crystal; symmetry; theory; enthalpy of mixing ΔH_mix from the R-3m end members AgScSe2 and AgInSe2 [meV atom⁻¹]; hole eff. mass (directional harmonic avg.) [m0]
monoclinic Ag3InSc2Se6; C2/m, no. 12; HSE06; 15.60; 0.455